compound	symmetry	system	method	remark	γ_surf [J m-2]
WCr₂(10-10) surface	P6₃/mmc	4.1 Å film	HSE06	doubtful: it includes the strain energy of another functional's geometry	3.62
Zr₂CuSi₄(001) surface	Cmcm	5.5 Å film	PBEsol	-	2.04